First-principles data

ordered Hf0.6Zr0.4S2 (space group C2/m) (uniaxial strain ε = +2% along [010]) was studied in PBE+D3(BJ), where its volume equals 21.9 Å³/atom.
HgZn2Sn3P6 (space group P-4m2) (biaxially strained by -3% in the (001) plane) was studied in PBE, where its volume equals 23.5 Å³/atom.
Pb2BiTaO6 (space group P4/mmm) was studied in PBEsol, where its volume equals 15.0 Å³/atom.
Within PBEsol, PdAuSn8 (space group C222) is found to have a volume of 24.1 Å³/atom.